| compound | symmetry | case | functional | remark | work function [eV] | observed |
|---|---|---|---|---|---|---|
| BaCa2Mg2Sn2 | R-3m | (10-11) surface, 8.7 Å film | r²SCAN | - | 3.13 | - |
| (100)-oriented Sn2YZn surface | No. 129 | 4.3 Å film | HSE | - | 4.17 | - |
| (110)-oriented Mn2RuSn surface | No. 216 | 6.4 Å film | r²SCAN | - | 4.36 | - |
| (10-11)-oriented Co6Ge6Li surface | No. 191 | 3.7 Å film | HSE | - | 4.72 | - |
| AuSn4 | - | (001)-oriented slab, about 10 Å thick, with Sb for the outermost Sn | GGA-PBEsol | - | 4.28 | - |
| RuIr2Co | - | (100) film, about 8 Å thick ({110} on the underlying tetragonal axes), with Pt for the outermost Ru | r²SCAN | doubtful | 5.17 | - |
| CoCu4Al5 | C2/m | (010) surface, 6.0 Å film | r²SCAN | - | 4.72 | - |
| (010)-oriented In2MgRh3 surface | No. 65 | 20.1 Å film | DFT-LDA | - | 4.70 | - |
| Cr6Ta7 | - | (10-11)-oriented slab, about 8 Å thick, with W for the outermost Cr | WC | - | 3.75 | - |
| Fe2PdAl2B2 | Cmmm | (100) surface, 7.2 Å film | GGA-PBEsol | - | 4.67 | - |
| (101)-oriented AlCu2Sc3 surface | No. 123 | 6.1 Å film | WC | - | 3.14 | - |
| (010)-oriented LiSSb surface | No. 11 | 10.9 Å film | r²SCAN | - | 4.33 | - |
| (110)-oriented Ru2WZn surface | No. 123 | 8.6 Å film | vdW-DF3-opt1 | - | 5.12 | - |
| (100)-oriented beta-SiZr surface | No. 63 | 11.2 Å film | AM05 | - | 3.50 | - |
| Ag3Pd4 | - | (101)-oriented slab, about 8 Å thick ({771} on the underlying cubic axes), with Au for the outermost Ag | HSE | - | 4.74 | - |
| (100)-oriented Rh2O3(II)-type Fe2O3 surface | No. 60 | 3.4 Å film | GGA-PBEsol | doubtful | 5.16 | Fe2O3 (R-3c): work function = 3.82 eV (Richardson constant A = 1.16e-2 A/cm2/K2, thermionic emission) |
| YPdAs | Pnma | (100) surface, 10.4 Å film | TASK | - | 0.97 | - |
| Fe2Co2PtNi | P-3m1 | (10-10) surface, 3.5 Å film | GGA-PBEsol | - | 4.29 | - |
| Fe5Si4W | - | (110)-oriented slab, about 8 Å thick (on the ordered crystal's own axes) | HSE | - | 4.74 | - |
| (11-20)-oriented AuPdSbSn surface | No. 156 | 4.2 Å film | r²SCAN+SOC | - | 4.28 | - |
| Ta2W2C3Si | C2/m | (010) surface, 4.6 Å film | GGA-PBEsol | - | 4.63 | - |
| (10-10)-oriented CoFe3Ta2 surface | No. 194 | 8.1 Å film | HSE | - | 4.33 | - |
| Bi2Ga2Sb2Te9 | - | Sn atom occupying a Sb lattice site in a sheet, 1 in 4 | HSE | - | 5.01 | - |
| WReS3Se | Cm | sheet, 2 layers | HSE06+D3(BJ) | doubtful | 4.07 | - |